Calculated properties

La₄In₂O(001) slab (I4/mmm) / GGA-PBEsol / work function: 2.7 eV